DFT results

Task: estimate the PW6B95-D3(BJ)//ωB97X-D3(BJ) result for the reactant complex of the gas-phase abstraction Ir(acac)3 + OH → Ir(CH3C(O)CHC(CH2)O)(acac)2 + H2O (doublet; acac: acetylacetonate) (remark: not checked against measurements).
Answer: H_rel (298 K, separated reactants as zero) -44.5 kJ mol⁻¹